Al$_3$RuSc$_2$(10$\bar{1}$0) surface [P6$_3$/mmc, No. 194] by DFT (PBEsol) => work function 3.57 eV
STaTe(0 0 1) surface [P2/m, No. 10] by vdW-DF3-opt2 => work function 4.78 eV
B$_6$Nb$_3$Ta$_2$(1 0 1) surface [Cmmm, No. 65] by DFT (r2SCAN) => work function 4.21 eV
Al$_5$Ge(1 0 0) surface [Cmmm, No. 65] by DFT (PBEsol) => work function 4.25 eV
PrPt$_5$(30$\bar{3}$1) surface [P6/mmm, No. 191] by DFT (r2SCAN) => work function 4.42 eV
AuGa$_2$Zr(1 0 1) surface [P4/mmm, No. 123] by DFT (PBEsol) => work function 4.25 eV
Ca$_7$O$_2$Pb$_3$(0 1 0) surface [Cmmm, No. 65] by DFT (r2SCAN) => work function 3.48 eV
N$_2$Zr$_5$(3 0 1) surface [C2/c, No. 15] by r2SCAN+rVV10 => work function 3.12 eV
LiCdGe [P21/c], (010) surface by DFT (r2SCAN) => work function 3.74 eV
InNTi$_2$(10$\bar{1}$0) surface [P6$_3$/mmc, No. 194] by DFT (PBEsol) => work function 3.90 eV
GeInTe$_2$(10$\bar{1}$7) surface [R$\bar{3}$m, No. 166] by DFT (r2SCAN) => work function 4.44 eV
C11b NbSi$_2$(1 0 2) surface by DFT (r2SCAN) => work function 4.57 eV; vs expt.: NbSi2 (P6222): work function 4.34 eV
PaMnSi2 [Pnma], (001) surface by r2SCAN+rVV10 => work function 4.07 eV
SrAu3In3 [Pmmn], (012) surface by DFT (r2SCAN) => work function 4.03 eV
In$_5$Pd$_7$(0 0 1) surface [C2/m, No. 12] by DFT (r2SCAN) => work function 4.49 eV
AlB2-type B$_2$Ti(11$\bar{2}$2) surface by DFT (r2SCAN) => work function 4.33 eV; vs expt.: B2Ti (P6/mmm): work function 4.08 eV (extrapolated to 0 K from linear high-temperature dependence)
MgCuSn [F-43m], (100) surface by DFT (r2SCAN) => work function 4.06 eV
HfMoN$_2$(1 1 0) surface [Pnma, No. 62] by DFT (r2SCAN) => work function 3.64 eV
BiPtS(1 0 0) surface [P2$_1$3, No. 198] by DFT (r2SCAN) => work function 4.60 eV
Hf$_3$Si$_2$(1 0 0) surface [P4/mbm, No. 127] by DFT (r2SCAN) => work function 3.75 eV
IrNbNi$_2$(0 0 1) surface [Cmcm, No. 63], treated as non-magnetic by DFT (r2SCAN) => work function 5.02 eV
Ti4GaC3 [P63/mmc], (10-12) surface by DFT (r2SCAN) => work function 3.49 eV
YPd2Al3 [P6/mmm], (20-21) surface by DFT (r2SCAN) => work function 4.07 eV
BIrNa(0 0 1) surface [Fmmm, No. 69] by DFT (r2SCAN) => work function 2.45 eV
CoFe$_4$(1 1 8) surface [I4/mmm, No. 139] by DFT (r2SCAN) => work function 4.01 eV
BaIn(2 1 1) surface [Pm$\bar{3}$m, No. 221] by DFT (r2SCAN) => work function 2.81 eV
Fe3Co [P4/mmm], (111) surface by DFT (r2SCAN) => work function 4.92 eV
Ge$_5$Te$_6$(0001) surface [R$\bar{3}$m, No. 166] by r2SCAN+rVV10 => work function 4.95 eV
HfZrO [P21/c], (011) surface by DFT (r2SCAN) => work function 2.75 eV
Al$_3$BaNi$_2$(1 2 0) surface [Cmcm, No. 63], treated as non-magnetic by DFT (r2SCAN) => work function 2.85 eV
CaCd$_2$Pt(1 1 2) surface [Cmcm, No. 63] by DFT (r2SCAN) => work function 3.57 eV
Co$_4$FeMn$_3$(1 1 0) surface [P4/mmm, No. 123] by DFT (r2SCAN) => work function 4.52 eV